Calculated properties

At the GGA-PBEsol level, lanthanum yttrium gallium selenide (LaY4GaSe4) (space group Cm) shows an average nearest-neighbor distance around La (CN = 6) of 2.950 Å and an average nearest-neighbor distance around Y (CN = 6) of 2.889 Å.
According to BEEF-vdW, intermetallic Ti2Mo3 (space group R-3m) (remark: doubtful: it includes the strain energy of another functional's geometry) has an E_form of -0.14 eV per atom.
According to DFT-LDA, platinum tin tantalum selenide (PtSnTa2Se8) (space group P3m1) has a N(E) within ~0.4 eV of EF of 0.335 states/eV per atom.
At the r2SCAN+rVV10 level, the (11-20) surface of WRuNiSi3 (space group R3m) (3.9 Å film) (remark: doubtful: it includes the strain energy of another functional's geometry) shows a surface energy γ of 2.14 J/m2.
According to r2SCAN meta-GGA, the (10-11) intermetallic Rh3Sn4 surface (space group R-3m) (thickness t = 10.5 Å) has a ⟨dNN⟩ of 2.641 Å, a film thickness (nucleus to nucleus) of 8.913 Å and a minimum atomic pair distance r_min of 2.600 Å.
At the SevenNet-l3i5 (machine-learned potential) level, the Ir_Co defect in L12 Co3Ti (substituted fraction x = 1/24) shows a ΔE_sub of -0.31 eV.
At the GGA-PBEsol level, a (110)-oriented film of intermetallic WIr (≈8-Å-thick layer, film plane {100} in the underlying cubic frame, outermost Ir exchanged for Pt) shows a ⟨dNN⟩ of 2.652 Å, a thickness between the outermost atoms of 5.677 Å and a substituent–host nearest-neighbor distance in the film of 2.661 Å.
At the GGA-PBEsol level, Cu4F4OSSe2Sr4 (space group I4mm) shows a calculated electronic band gap of 0.76 eV.
According to MACE-MPA-0 (machine-learned potential), LiZrCu4 (space group F-43m) has an E_form of -0.11 eV per atom.
At the mBEEF level, the (0001) intermetallic CrRh3 surface (space group P6_3/mmc) (thickness t = 6.3 Å) (remark: doubtful) shows a N(E) within ~0.2 eV of EF of 1.271 states/eV per atom, a spin polarisation of the electronic states near the Fermi level of 45.32 % and a highest spin moment of any atom of 3.495 Bohr magnetons.
According to r2SCAN meta-GGA, a neutral He interstitial in KAgRuCl6 (space group P312) (27-atom cell, from the pure elements) has an energy of formation of 0.03 eV.
According to r2SCAN+D3(BJ)-ATM, an ultrathin sheet of BrHSZr (space group R3m) (2L) has an energy of cleavage of 0.40 J/m2.
According to HSE06 hybrid DFT, the (010) surface of Rb2TiF5 (space group Immm) (15.8 Å film) (remark: doubtful) has a calculated electronic band gap of 0.91 eV.
According to DFT-LDA, yttrium gold silicide (YAuSi) (space group Cmc2_1) has a N(E) within ~0.4 eV of EF of 0.458 states/eV per atom.
According to GGA-PBEsol, the (100) intermetallic Sc2Ru3Al surface (space group Cmmm) (thickness t = 8.7 Å) has a surface energy γ of 2.21 J/m2.
At the HSE06 hybrid DFT level, the Ga_Zn defect (next to 3 Se and 1 Te) in Se4TeZn5 (space group Cm) (substituted fraction x = 1/15) shows a calculated largest gap near EF of 1.482 eV and a calculated energy gap between occupied and unoccupied states of 0.000 eV.